DFT results

When Mg2Zn3Se5 in Imm2 (on the lattice of Mg2Zn3S5) is calculated with HSE06, the theoretical band gap is 3.47 eV.

When tetragonal Ti$_{3}$Ru$_{2}$Pt in P4/mmm (using the Sc$_{3}$Ru$_{2}$Pt cell parameters) is calculated with PBEsol, the density of states within about 0.2 eV of the Fermi level is 1.028 states/eV per atom.

We ran HSEsol on Mn2Co3NiAu2N in Fmm2 (-1.5% biaxial strain in the (001) plane) and found that its theoretical band gap is 0.00 eV.

We ran HSE06+D3 on triclinic AlBrI$_{2}$ in P-1 (at p = 4 GPa) and found that its longest distance from Br to its first shell of neighbours is 2.244 Å and its change in volume is -27.12 %.

We ran rVV10 on C3Se8 in P-1 (at 1 GPa) and found that its volume is 22.6 Å³/atom.

When LaRu12 in I4/mmm is calculated with PET-OMat-S (machine-learned potential), the lowest optical phonon at the zone centre (negative if imaginary) is -59.33 cm⁻¹.

We ran LDA on hexagonal LiTlO in P6$_{3}$mc (remark: doubtful: it includes the strain energy of another functional's geometry) and found that its energy relative to the Pmmn structure is 82.52 meV/atom.

When cubic Ba$_{3}$GeO in Pm-3m (using the Ba$_{3}$SnO cell parameters) is calculated with LDA, the bulk modulus is 39 GPa.

When monoclinic C$_{2}$H$_{6}$Cl$_{2}$SO in P2$_{1}$ (at p = 2 GPa) is calculated with r²SCAN+D3(BJ), the theoretical band gap is 2.77 eV.

We ran PBEsol on Sn4HgSe5 in I4/m and found that its energy of formation is -0.37 eV/atom.

When tetragonal Nb$_{2}$MnIn in P4/mmm ((001) plane strained biaxially by -1.5%, remaining dimensions unchanged) is calculated with PBEsol+DMFT, the largest lasting moment of a d shell in the paramagnet is 0.282 μB, the largest instantaneous moment of a d shell is 1.876 μB and the mass enhancement of the quasiparticles is 1.247.

We ran HISS on orthorhombic ordered AlP$_{0.625}$As$_{0.375}$ in Amm2 (Amm2 ordering, 38% unlike pairs) and found that its theoretical band gap is 2.41 eV.

We ran PBEsol on rhombohedral Ca$_{3}$PtPd$_{8}$ in R-3m and found that its density of states within about 0.4 eV of the Fermi level is 0.607 states/eV per atom, its shear modulus (Hill average) is 50.56 GPa, its Young's modulus (Hill average) is 134.1 GPa, its elastic constant C11 is 198.4 GPa, its elastic constant C12 is 94.08 GPa and its elastic constant C13 is 86.20 GPa.

When orthorhombic BaLuCuS$_{2}$Te in Cmcm is calculated with PET-OMAD-S (machine-learned potential), the energy of formation is -1.44 eV/atom.

When Zn7S3Se4 in Imm2 (+1% biaxial strain in the (001) plane, other dimensions held) is calculated with Stillinger-Weber (force field), the energy relative to the unstrained cell is 2.269 meV/atom and the mean in-plane stress, positive in tension is 1.669 GPa.

When tetragonal Al$_{3}$MoRu$_{2}$ in P4/mmm is calculated with r²SCAN+rVV10, the theoretical band gap is 0.00 eV.